First-principles data

monoclinic Fe4CoPt3 (C2/m), silver incorporated on the platinum sublattice (AgPt) (next to 4 Co and 8 Fe), 1 of 12 replaced
functional: LDA
remark: doubtful: the cells may differ in a second way, such as a distortion that only some of them made, so their differences needn't come from the stated change
net μ_spin per cell: 55.67 μB
max. atomic spin moment ms: 2.790 μB

FrRbMnF6 (F-43m), neutral Rb-on-Fr antisite, 36-atom cell
functional: r²SCAN+rVV10
net μ_spin per cell: 12 μB
max. atomic spin moment ms: 2.576 μB

Cs3ZnH5 (I4/mcm), Au substituting for Zn, 1 in 4
functional: r²SCAN
net μ_spin per cell: 1 μB
max. atomic spin moment ms: 0.172 μB

monoclinic Sr2SiCN4 (C2/m), antimony incorporated on the silicon sublattice (SbSi), 1 of 4 replaced
functional: MS2
net μ_spin per cell: 1 μB
max. atomic spin moment ms: 0.209 μB

Gd2Si2O7 (C2/m), neutral O vacancy (site 3 of 3), 33-atom cell
functional: PBEsol
net μ_spin per cell: 42 μB
max. atomic spin moment ms: 6.860 μB

trigonal BeSe (P-3m1), arsenic incorporated on the selenium sublattice (AsSe), 1 of 18 replaced
functional: HSE06+D3(BJ)
remark: doubtful
net μ_spin per cell: 0.000 μB
max. atomic spin moment ms: 0.000 μB

ZrTiI4, neutral missing zirconium atom (VZr) in a sheet, 36 atoms per supercell
functional: r²SCAN
net μ_spin per cell: 2 μB
max. atomic spin moment ms: 1.109 μB

monoclinic SrGe2O5 (C2/c), gallium incorporated on the germanium sublattice (GaGe) (6-fold site), 1 of 8 replaced
functional: LDA
net μ_spin per cell: 1 μB
max. atomic spin moment ms: 0.271 μB